TiMoAlC (P63mc), (11-20) surface, 6.0 Å film; r²SCAN; mean distance to the nearest neighbour: 2.196 Å; distance between the film's outermost nuclei: 4.550 Å; shortest distance between two atoms: 2.002 Å
Mn$_{2}$N (P-31m, no. 162); r²SCAN; density of states within about 0.4 eV of the Fermi level: 0.487 states/eV per atom; spin polarisation near the Fermi level: -1.79 %; largest spin moment on one atom: 2.507 μB [measured: Mn2N (orthorhombic, Pbcn): ordered moment = 1.6 μB (for Mn, 120 K)]